* MgSn5O6 (magnesium tin oxide) [Cm], 2D sheet, 2 layers thick: PBE+D3(BJ) calculated bandgap 1.57 eV
* Co-Fe compound CoFe [Cmmm]: GGA-PBEsol magnetization M 2.14 Bohr magnetons per atom [observed: CoFe (CuZn type, Pm-3m): saturation moment per atom = 2.35 μB (0 K, ordered state)]
* NaI (sodium iodide) [Fm-3m]: HSEsol calculated largest Eg near the Fermi energy 4.647 eV, calculated energy separation between the highest filled and lowest empty states 4.647 eV [observed: band gap = 5.89 eV]
* β-Ga2Se3(010) [Cc], 17.5 Å thick: HSE06@PBE calculated bandgap 2.14 eV [observed: bulk Ga2Se3 (β, Cc): band gap = 2.04 eV (77 K, indirect, electroabsorption)]
* beta-GaSe: r2SCAN+D4 harmonic mean of the directional hole effective masses 0.273 m_0 [observed: hole mass = 0.2 m_e (hexagonal, along c)]
* Ge5Si3 [P3m1], neutral Si vacancy (VSi) (site 1 of 3), in the germanium-rich limit, using a cell of 32 atoms: SevenNet-l3i5 (machine-learned potential) energy of formation 1.88 eV
* TaNb2N3 (tantalum niobium nitride) [P-6m2], neutral Nb vacancy (VNb), biaxial ε∥ = +1.5% on (0001), 24 atoms/cell: GGA-PBEsol average outward displacement of the defect's nearest neighbors 0.098 angstrom, displacement d_max of the most displaced host atom 0.119 angstrom
* Co2GeSi(001) [P21], 9.0 Å thick: GGA-PBE vacuum work function 4.52 eV
* Ti2N2O [Cmc21]: PBEsol+U calculated direct band gap 2.194 eV
* MgZnSe2 (magnesium zinc selenide) [P3m1]: GGA-PBEsol calculated largest Eg near the Fermi energy 1.437 eV, calculated energy separation between the highest filled and lowest empty states 1.437 eV
* CdF2, (111) film, about 10 Å thick: GGA-PBE E_vac − E_CBM 5.16 eV
* Ni-Rh-Cu-Al compound NiRhCuAl [Pmm2], (110) slab, 6.4 Å thick: GGA-PBEsol DOS near EF (about ±0.2 eV) 0.879 states/eV per atom
* HfZrS4 (hafnium zirconium sulfide) [C2/m], 2D sheet, 2 layers thick: HSE06@PBE ionization potential 6.88 eV
* BaZnO2 (barium zinc oxide) [P3121], (10-10) slab, 17.0 Å thick: vdW-DF-C09 (remark: doubtful: it includes the strain energy of another functional's geometry) surface energy 1.28 J/m^2
* GeSi3O8 [P2/m], neutral O vacancy (VO) (site 4 of 4), 48-atom simulation cell: GGA-PBE average outward displacement of the defect's nearest neighbors -0.012 angstrom, displacement d_max of the most displaced host atom 0.097 angstrom
* TiTaNbC3 (titanium tantalum niobium carbide) [I4mm], (110) slab, 4.4 Å thick: GGA-PBEsol vacuum work function 3.55 eV
* rhombohedral CsGeCl3 [R3m]: r²SCAN calculated bandgap 2.32 eV
* La2SSe2 [P-6m2]: GGA-PBE electron effective mass 0.92 m_0
* HfWO4 [P21/c], (001) surface, 10.2 Å film: GGA-PBE (remark: doubtful: it includes the strain energy of another functional's geometry) surface energy 0.75 J/m^2
* zinc-blende GaAs [F-43m], (110) surface, 10.2 Å film: GGA-PBE surface energy 0.57 J/m^2 [observed: surface energy = 0.86 J/m² (zinc-blende, (110) face)]
* hexagonal Ag2O(11-20), 4.6 Å thick: r²SCAN DOS near EF (about ±0.2 eV) 0.892 states/eV per atom
* TiP (titanium phosphide) [P63/mmc], (11-20) slab, 5.2 Å thick: LDA DOS near EF (about ±0.2 eV) 0.613 states/eV per atom
* InGaO3 [R3c], Cd substituting for In, 25% Cd: SCAN cell spin magnetic moment 1 Bohr magnetons, maximum site-projected spin moment 0.103 Bohr magnetons
* CoAg [R-3m], (10-10) surface, 4.7 Å film: GGA-PBE surface energy 1.06 J/m^2